{"compound": "RbGa3C5", "space_group": "Amm2", "method": "DFT (PBEsol)", "V/N [Å^3/atom]": 22.5}